## HfTiNbN3 (space group I4mm), -0.5% [110] uniaxial strain
SevenNet-l3i5 (machine-learned potential) results
total energy per atom referenced to zero strain: 0.336 meV/atom
stress along the uniaxial loading direction (positive for tension): -2.041 GPa

## Co2Ni2SiGe3 (space group Pm), (001) plane strained biaxially by -0.8%
SevenNet-l3i5 (machine-learned potential) results
average volume per atom: 13.0 Å³/atom

## SrMn3Pb6 (space group Cmcm)
DFT (PBE) results
maximum atom-resolved spin moment: 3.520 Bohr magnetons

## SnZrWSe6 (space group P3m1)
rev-vdW-DF2 results
average volume per atom: 23.8 Å³/atom

## rutile SnO2 (space group P42/mnm), (001) plane strained biaxially by +2%
HSE06@PBE results
calculated lowest direct bandgap: 2.552 eV
experimental value: SnO2 (P42/mnm): band gap = 3.6 eV (n-type)

## Gd2CuO4 (space group I4/mmm)
DFT (PBEsol) results
maximum atom-resolved spin moment: 6.772 Bohr magnetons

## HfPtSi (space group Pnma)
vdW-DF-cx results
calculated bandgap: 0.00 eV

## ScPtSb (space group F-43m), lattice fixed to that of ScNiSb
rev-vdW-DF2 results
B_0: 213 GPa

## Sc2GaAlN4 (space group Cm)
DFT (PBE) results
lattice parameter along the a axis: 10.22 Å
b: 3.084 Å
unit-cell edge length c: 5.360 Å
mass per unit volume: 4.830 g/cm³
nearest-neighbor distance averaged over all atoms: 2.122 Å
cell angle beta (conventional cell): 99.18 deg

## PbC5 (space group P3m1)
PET-MAD-S 1.6 (machine-learned potential) results
E_form: 1.42 eV per atom

## CuTl5Se8 (space group P-42m)
PET-MAD-S 1.6 (machine-learned potential) results
average volume per atom: 29.4 Å³/atom

## InBP2 (space group P-4m2), +2% biaxial strain in the (001) plane
DFT (PBE) results
remark: without LO-TO splitting
maximum zone-center phonon frequency (no LO-TO splitting): 616 cm⁻¹

## SrAs2O6 (space group P-31m)
MS2 results
calculated bandgap: 3.94 eV

## Mo2ZrN3 (space group P-6m2)
PET-MAD-S 1.6 (machine-learned potential) results
remark: without LO-TO splitting
maximum zone-center phonon frequency (no LO-TO splitting): 635 cm⁻¹

## Pb3HfZr2O9 (space group Cmmm)
DFT (PBEsol) results
average volume per atom: 14.1 Å³/atom

## Ti2Nb2Si3Ge (space group Pmm2)
optB88-vdW results
mean density of states in a window of roughly ±0.2 eV centred on E_F: 0.488 states/eV per atom

## Co2NiGaN (space group P4/mmm)
PET-OMat-S (machine-learned potential) results
average volume per atom: 10.6 Å³/atom

## Na3Li2Cl5 (space group C2/m)
DFT (PBE) results
remark: doubtful
harmonic average of the effective mass of holes over crystal directions: 1.450 m_0

## FeNi5 (space group P-3m1), -1.2% [0001] uniaxial strain
DFT (PBE) results
mean density of states in a window of roughly ±0.2 eV centred on E_F: 1.376 states/eV per atom
spin polarization near the Fermi level: -74.77 %
maximum atom-resolved spin moment: 2.517 Bohr magnetons
total energy per atom referenced to zero strain: 1.673 meV/atom
stress along the uniaxial loading direction (positive for tension): -3.877 GPa

## La2Sc2Si3 (space group P-6m2), at 1.5 GPa
PET-OMat-S (machine-learned potential) results
average volume per atom: 28.3 Å³/atom

## SnB2CGe (space group Ima2), at 9 gigapascals
DFT (PBEsol) results
average volume per atom: 12.9 Å³/atom

## BiSb3Se2Te4, sheet, +1% uniaxial strain along a shortest lattice vector, other dimensions held
HSE06@PBE results
calculated lowest direct bandgap: 1.292 eV

## Sn4GeC3 (space group P-43m)
DFT (PBEsol) results
average volume per atom: 18.7 Å³/atom

## Sr2HfZrO6 (space group I4/m)
DFT (r2SCAN) results
average volume per atom: 13.8 Å³/atom